crystal & case & theory & remark & segregation energy with respect to the identical defect in bulk silicon (negative = favourable) [eV] \\
\hline
diffusion of the Ge interstitial or interstitialcy along the Σ5 (210)[001] symmetric tilt grain boundary in diamond-cubic Si & charge 0 & HSE & not checked against measurements & -1.46 \\